| crystal | symmetry | system | functional | remark | result |
|---|---|---|---|---|---|
| YSc2N3 | Immm | (010) surface, 9.4 Å film | DFT-HSE06 | - | computed bandgap energy 1.2 eV |
| NiCoHfSi2 | I-4m2, No. 119 | - | DFT-PBE | without LO-TO splitting | maximum zone-center phonon frequency (no LO-TO splitting) 505 cm-1 |